Simulation summary

Q: What does transition-state theory on r²SCAN+rVV10 give for the reaction O-[C3H9Si]* + MoO2Cl2 → O-MoOCl2(O[C3H9Si])* at a full inhibitor layer of (dimethylamino)trimethylsilane (bound by SiMe3(NMe2) + H* → SiC3H9* + C2H7N; 2.5 per nm²) on α-cristobalite SiO2(101) slab terminated by single silanols at a coverage of 4.9 nm⁻² (at a gas pressure of 10 Pa, in a 1.63 nm² simulation cell) (remark: not checked against measurements; the product can fall back, so it assumes a further step that takes 1 s; with estimated vibrations)?
A: The common logarithm of the net per-site reaction rate in s⁻¹ at 250 °C, competition from other reactions ignored is -16.2, the common logarithm of the net per-site reaction rate in s⁻¹ at 400 °C, competition from other reactions ignored is -13.0 and the common logarithm of the net per-site reaction rate in s⁻¹ at 550 °C, competition from other reactions ignored is -12.0.